First-principles data

Q: What does PBEsol on r2SCAN geometries give for the recoil ejection of HfF from the surface of amorphous HfO$_{2}$ with fluorine, reconstructed (outward-normal kick to the whole HfF group, 2 Hf-O and 3 Hf-F bonds to the surface, Hf 1.90 Å below the highest atom, 1.19 nm² cell, 0 K) (remark: not checked against measurements; a learned potential made the glass)?
A: The frozen-geometry removal energy E$_{rem}$ of neutral HfF is 19.75 eV.